Computed values

ordered Ge0.5Si0.5O2 (Cmmm) was studied in revPBE+D3(BJ), where its softest optical mode frequency at q = 0 (negative if unstable) equals 169.8 cm⁻¹.

TaSi (P63/mmc) was studied in MACE-MPA-0 (machine-learned potential), where its softest optical mode frequency at q = 0 (negative if unstable) equals 32.68 cm⁻¹.